Calculated properties

Within vdW-DF2, K₂CdSn (space group Cmcm) is found to have a calculated energy gap between occupied and unoccupied states of 0.067 eV.
Within rev-vdW-DF2, a neutral vacancy on the Al sublattice (V_Al) (12-fold site) in Ca₂Ga₂Al₅ (space group P4/mmm) (36-atom cell, from the pure elements) (remark: doubtful: it includes the strain energy of another functional's geometry) is found to have a formation energy of 0.48 eV.
LaRhSb2 (space group C2/m) was studied in PBEsol, where its density of electronic states g(E) within roughly 0.4 eV on either side of the Fermi level equals 0.731 states/eV per atom.
Pt₂S₃Se (space group C2/m) was studied in r²SCAN+D3(BJ) (remark: doubtful), where its harmonic average of the effective mass of holes over crystal directions equals 0.888 m0.
Within HSE06, the (110) surface of TiRu5Al4 (space group P4/mmm) (4.2 Å film) (remark: doubtful: it includes the strain energy of another functional's geometry) is found to have a surface energy per unit area of 2.67 J/m².
Within r²SCAN+SOC, the (100) facet of Mg₂LaPd₂ (space group I4/mmm) (8.2 Å film) is found to have a density of electronic states g(E) within roughly 0.2 eV on either side of the Fermi level of 0.447 states/eV per atom.
Bi replacing Sb (Bi_Sb) (next to 6 Te) in Sb₄S₃SeTe₂ (space group Cm) (1 in 12) was studied in optB86b-vdW, where its calculated largest energy gap near the Fermi level equals 0.274 eV and its calculated energy gap between occupied and unoccupied states equals 0.274 eV.
Within optB88-vdW, a neutral Li vacancy in LiScPb2O6 (space group R3) (40-atom cell, from the pure elements) (remark: doubtful: it includes the strain energy of another functional's geometry) is found to have a formation energy of 6.12 eV.